First-principles data

- LuSeF (P-6m2): DFT (PBEsol) relative permittivity ε_r (electronic contribution, averaged over directions) 6.874, n_∞ (orientational average) 2.622, Δn (n_e − n_o) 0.031
- K2SbO3F (I4mm): r2SCAN+D3(BJ) relative permittivity ε_r (electronic contribution, averaged over directions) 2.996, n_∞ (orientational average) 1.731, Δn (n_e − n_o) -0.137
- Tl2GeCl5Br (I4mm): DFT (PBEsol) relative permittivity ε_r (electronic contribution, averaged over directions) 4.478, n_∞ (orientational average) 2.116
- aluminum indium nitride (AlInN2) (P-4m2), +2% strain applied along the [100] axis: SOGGA11 (remark: doubtful) relative permittivity ε_r (electronic contribution, averaged over directions) 6.149, n_∞ (orientational average) 2.480